We ran HSE on a neutral vacant tantalum site in NaSrTa2O6 in Cmmm (30-atom cell) and found that its mean density of states in a window of roughly ±0.4 eV centred on E_F is 0.367 states/eV per atom. We ran MS1 on ZrTiIr2Co2Zn2 in P-4m2 (remark: doubtful: the average over energy may be far from the value at the Fermi level itself, and can even change the other way) and found that its mean density of states in a window of roughly ±0.4 eV centred on E_F is 0.304 states/eV per atom. When neutral interstitial lead in Mg4PbP2As2 in P4/mmm (36-atom cell) is calculated with r²SCAN, the mean density of states in a window of roughly ±0.4 eV centred on E_F is 0.397 states/eV per atom. When In4GaAs3N2 in C2/m is calculated with r²SCAN+D3(BJ), the mean density of states in a window of roughly ±0.4 eV centred on E_F is 0.313 states/eV per atom. We ran HISS on cobalt replacing arsenic in Rh2Ni2AsP in P4mm (1 in 4) and found that its mean density of states in a window of roughly ±0.4 eV centred on E_F is 0.197 states/eV per atom, its degree of spin polarisation around E_F is -14.74 %, its total spin magnetic moment of the cell is 4.15 μ_B and its maximum local spin moment is 2.697 μ_B. When a neutral vacant sulfur site (next to 3 Cr) in TaCr3S8 in R-3m (24-atom cell) is calculated with r²SCAN, the mean density of states in a window of roughly ±0.4 eV centred on E_F is 0.360 states/eV per atom, the degree of spin polarisation around E_F is 87.48 %, the total spin magnetic moment of the cell is 16 μ_B and the maximum local spin moment is 2.761 μ_B. When Hf6N2O in P-31m is calculated with GGA-PBEsol, the mean density of states in a window of roughly ±0.4 eV centred on E_F is 0.648 states/eV per atom. When YIn7P8 in Fmmm (close pair) is calculated with r²SCAN+SOC, the mean density of states in a window of roughly ±0.4 eV centred on E_F is 0.398 states/eV per atom. When a neutral In vacancy (4-fold site) in ScPd2In7 in I4/mmm (30-atom cell) is calculated with GGA-PBEsol, the mean density of states in a window of roughly ±0.4 eV centred on E_F is 0.397 states/eV per atom. When MgSc2Sn in P4/mmm is calculated with HSE, the mean density of states in a window of roughly ±0.4 eV centred on E_F is 0.739 states/eV per atom. When FePt2Zn in P4/mmm is calculated with GGA-PBEsol, the mean density of states in a window of roughly ±0.4 eV centred on E_F is 0.512 states/eV per atom, the degree of spin polarisation around E_F is -39.83 % and the maximum local spin moment is 3.012 μ_B. We ran r²SCAN on Ta3TiRu4 in Im-3m and found that its mean density of states in a window of roughly ±0.4 eV centred on E_F is 1.226 states/eV per atom.